First-principles data

At the DFT-PBEsol level, tetragonal Ga₃B₄P₇ [#119] shows a bulk modulus K of 124 GPa.

At the DFT-PBEsol level, tetragonal AuZn₄ [#139] shows a bulk modulus K of 105 GPa.